Simulation summary

crystal & symmetry & method & remark & mean electron effective mass [electron masses] \\
\hline
YScInN3 & I4mm & HLE17 & doubtful & 0.41 \\